DFT results

With r2SCAN, we obtain for a neutral Ca vacancy in CaLaCo4P4 (P4/mmm) (40-atom cell, from the pure elements) a defect formation energy of 3.35 eV. With r2SCAN+D3(BJ)-ATM, we obtain for a (110) slab of Y3Sc7 intermetallic (C2/m, monoclinic) (9.0-Å-thick slab) a workfunction of 2.98 eV. With PBEsol, we obtain for Rb2HgGeSe4 (I-4, tetragonal) a volume per atom of 31.6 Å³ per atom. With SevenNet-l3i5 (machine-learned potential), we obtain for a (10-10) slab of Ta4W2Mo3 intermetallic (P-3m1, trigonal) (11.7-Å-thick slab) a specific surface energy of 3.29 J/m2.